We ran r²SCAN+rVV10//rev-vdW-DF2 on Cu(cyclo[CH2CH2CHCHCH2CHCHCH]) adsorbed on Al-terminated θ-CuAl2(001) (remark: the same calculation in rev-vdW-DF2 missed its lab check) and found that its formation energy (against Cu(s), CH4(g) and H2(g)) is 8.30 eV.

We ran rev-vdW-DF2 on RuF2 adsorbed on Ru/Si-terminated CsCl-type RuSi(110) (remark: this method missed its lab check) and found that its formation energy (against Ru(s), HF(g) and H2(g)) is 0.86 eV.

We ran r²SCAN+rVV10//rev-vdW-DF2 on Zn(N(CH3)2) adsorbed on Mo(110) (remark: the same calculation in rev-vdW-DF2 missed its lab check) and found that its formation energy (against Zn(s), CH4(g), NH3(g) and H2(g)) is 0.93 eV.

When a substitutional chlorine impurity (Cl_O) in amorphous In2O3 (at an O site with original In–O bond lengths of 2.09, 2.14 and 2.17 Å, E_F at the CBM, referenced to ½Cl2 and ½O2) is calculated with r2SCAN (remark: a learned potential made the glass; not checked against measurements; one site in one model), the formation energy (charge +1) is 0.41 eV.

When adsorbed SiH2OCH(CH2N(CH3)2)(CH3) on δ-Ni2Si(100) (Ni termination, lattice parameters b < a < c) is calculated with RPBE//rev-vdW-DF2 (remark: the same calculation in rev-vdW-DF2 missed its lab check), the formation energy (against CH4(g), NH3(g), H2O(g), SiH4(g) and H2(g)) is 3.95 eV.

We ran r2SCAN on a substitutional chlorine impurity (Cl_O) in amorphous InGaZnO4 (on the oxygen site formerly bound to zinc at 1.97 Å, gallium at 2.01 Å and indium at 2.11 and 2.54 Å, Fermi energy at the conduction band edge, with respect to ½Cl2 and ½O2) (remark: a learned potential made the glass; not checked against measurements; one site in one model; in a larger cell the conduction band may take its electrons; includes a lasting rearrangement of the glass) and found that its formation energy (charge -1) is 3.23 eV.

When O interstitial defect in amorphous Ga2O3 (site geometry at q = 0: peroxide, O(1)–Ga 1.97, 2.01 Å, O(2)–Ga 1.88, 2.12 Å, E_F = E_C, ½O2 reference) is calculated with r2SCAN (remark: a learned potential made the glass; not checked against measurements, and a related check on crystals missed; a single hole may be bound too weakly; one site in one model), the formation energy (charge -1) is -0.34 eV.

We ran rev-vdW-DF2 on HCOO on MeCp-covered Ir(111) (MeCp coverage 1.9 nm⁻²) (surface cell area 1.61 nm²) (remark: this method missed its lab check on clean surfaces) and found that its formation energy (against H2O(g), CH4(g) and H2(g)) is 1.16 eV.